First-principles data

Formula & Space group & Method & Density [g/cm³] & Mean distance to the nearest neighbour [Å] & Lattice constant a [Å] & Lattice constant c [Å] & Mean distance from the Hg site to its 4 nearest neighbours [Å] \\
\hline
Cd4ZnHgSe2Te4 & P3m1, no. 156 & PBEsol & 6.175 & 2.689 & 4.441 & 21.79 & 2.685 \\